First-principles data

Crystal	Space group	Functional	Frequency of the lowest Γ-point optical mode (negative values denote imaginary frequencies) [1/cm]	Mean κ_lat (T = 300 K) [W/m·K]	Tr(κ_L)/3 at 300 K with zero isotopic mass variance [W/m·K]
Ga3PAsN	Imm2	PET-OMAD-S (machine-learned potential)	75.89	17.17	17.45